DFT results

Ga in P1̄ by r²SCAN → volume-normalized absorption cross section of a small nanosphere in water (400–700 nm) 3.7 μm²/μm³, volume-normalized absorption cross section of a small nanosphere in water (700–1350 nm) 1.5 μm²/μm³
LaBa₂TlO₅ in Cmc2₁ by HSE → calculated Eg^dir 2.36 eV, calculated SOC-corrected band gap 2.22 eV, calculated direct gap Eg,dir with spin-orbit coupling included 2.35 eV
Fr2PtSe2 in Immm by r2SCAN+rVV10 shifted to the HSE06 gap → index of refraction along a at a wavelength of 589 nm 3.08, refractive index nb at 589 nm 2.62, refractive index along the c axis at 589 nm 2.29
Al₃Cr₄V₂C₃ in C2/c by r²SCAN → net magnetization 0.00 μB/atom